DFT results

Te-doped GaN (P63mc, 2.08% of N sites substituted, 9.2×10²⁰ cm⁻³) (neutral dopants in a periodic supercell, undoped r2SCAN lattice parameters, without SOC) was studied in LAK on r²SCAN geometries (remark: not checked against measurements), where its no. of mobile electrons per dopant atom equals 1.